First-principles data

Task: estimate the r2SCAN+rVV10 result for RbRe2O2F9 (P2/c).
Answer: electron mass (along b) 20 m_e and electron mass (at 3° from a) 30 m_e

Q: What does r2SCAN+rVV10 give for C2H12FFeN6O8S2 (C2/c)?
A: The electron mass (along c) is 21 m_e.